{"compound": "Y3Cu4Sn4", "space_group": "Immm", "system": "(001) surface, ending in half a plane of Y over 2 Cu", "method": "DFT-r2SCAN", "work function [eV]": 3.4}
{"compound": "beta-strontium orthosilicate", "system": "O_{i} defect", "method": "r2SCAN with HSE06 band edges", "remark": "further charges may be stable", "no. of unpaired electrons for defect charge +1": 1, "no. of unpaired electrons for defect charge 0": 0.00, "no. of unpaired electrons for defect charge -1": 1, "no. of unpaired electrons for defect charge -2": 0.00}